DFT results

MnInCr$_{4}$S$_{8}$ (space group F-43m, no. 216) by r2SCAN → states at the Fermi level 0.34 per eV per atom
TiNbPd (space group P-3m1, no. 164) by r2SCAN → states at the Fermi level 0.85 per eV per atom